Calculated properties

At the r²SCAN+rVV10 level, a C atom (bonded to H and 2 C; C-C 1.36 to 1.44 Å; one of 2 alike) of intact adsorbed MgCp2 on dried amorphous SiO2, with strained, exposed Si and 1.4 free OH per nm² (coverage 0.69 per nm²) (remark: one small patch, and a learned potential made the glass; the surface is metastable, as it has a lower form; partly dissociated, with a bond stretched by over 18%; at best metastable, as a reacted form is lower) shows a carbon–hydrogen bond length of 1.08 Å and a height h above the top non-H atom of the adsorbate-free slab of 2.2 Å.

According to r²SCAN+rVV10, a C atom (in a molecule with no bond to the surface; bonded to 3 H and C; one of 12 alike) of intact adsorbed Hf(OtBu)4 on β-Si3N4(0001) surface with 6.0 NH2 and 6.0 NH groups per nm² (θ = 0.67 nm⁻²) has a carbon–hydrogen bond length of 1.09 Å, an interatomic distance between bonded C atoms of 1.53 Å and a height h above the top non-H atom of the adsorbate-free slab of 3.1 Å.

At the r²SCAN+rVV10 level, a C atom (bonded to 2 H, C and S) of intact adsorbed HexSH on (001)-oriented anatase TiO2 after surface hydroxylation (4.7 × 10¹⁴ terminal OH groups/cm²) (θ = 0.78 nm⁻²) (remark: the real surface's full reconstruction is left out) shows a carbon–hydrogen bond length of 1.09 Å, an interatomic distance between bonded C atoms of 1.52 Å, a carbon–sulfur bond length of 1.83 Å and a height h above the top non-H atom of the adsorbate-free slab of 2.0 Å.

At the r²SCAN+rVV10 level, a C atom (bonded to 3 H and N; one of 6 alike) of intact adsorbed ZrCp(NMe2)3 on fluorinated monoclinic HfO2(-111), with 18.3 F per nm² (coverage 0.76 per nm²) (remark: the surface is metastable, as it has a lower form; partly dissociated, with a bond stretched by over 18%; a bond of the surface opens) shows a carbon–hydrogen bond length of 1.09 Å, a carbon–nitrogen bond length of 1.48 Å and a height h above the top non-H atom of the adsorbate-free slab of 2.0 Å.